BEEF-vdW run on Ir-Rh-Ni compound Ir₄Rh₅Ni [P4/mmm] finished: DOS near EF (about ±0.2 eV) = 1.291 states/eV per atom
DFT-PBEsol run on Pd-Co-Ni-In compound Pd₄CoNiIn₆ [I4/mmm] finished: calculated energy band gap = 0.00 eV
HISS run on manganese aluminum silicide (MnAl₆Si₂) [P-62m] finished: DOS near EF (about ±0.2 eV) = 0.196 states/eV per atom, Voigt–Reuss–Hill shear modulus = 69.57 GPa, E_Hill = 173.0 GPa, elastic constant C11 = 224.5 GPa, elastic constant C12 = 74.75 GPa, elastic constant C13 = 72.66 GPa
MGGAC run on VNiAs [Pnma] finished: DOS near EF (about ±0.4 eV) = 0.617 states/eV per atom